DFT results

1. Mn grain-boundary diffusion in fcc Cu along the Σ5 (210)[001] symmetric tilt boundary: RPBE (remark: the same calculation in r2SCAN missed its lab check) migration barrier of the pair of substitutional Mn and a vacancy on Cu sites (along [001]) 0.71 eV, migration barrier of the pair of substitutional Mn and a vacancy on Cu sites (along [1-20]) 0.74 eV, migration barrier of the Mn interstitial or interstitialcy (along [001]) 0.89 eV, migration barrier of the Mn interstitial or interstitialcy (along [1-20]) 1.05 eV